{"compound": "K2FeF5", "space_group": "P4/mmm", "method": "PBEsol", "heat of formation [eV atom⁻¹]": -2.51}
{"compound": "Tl2NbO3F", "space_group": "I4mm, #107", "system": "ε_[100] = -1%, uniaxial", "method": "M06-2X", "calculated bandgap [eV]": 5.86}
{"compound": "HfTa3Zr4", "space_group": "Cmmm, #65", "method": "r²SCAN", "DOS within ~0.2 eV of EF [states/eV per atom]": 1.416}
{"compound": "LaNiGaSi", "space_group": "Cmcm, #63", "method": "MACE-MPA-0 (machine-learned potential)", "remark": "without LO-TO splitting", "ω_max(Γ) [cm⁻¹]": 268}